Calculated properties

With vdW-DF2, we obtain for AlCuAg [#156] (-2.4% uniaxial deformation along [0001]) a density of states within about 0.2 eV of the Fermi level of 0.301 states/eV per atom and a mean Fermi velocity of 9.373 10⁵ m/s.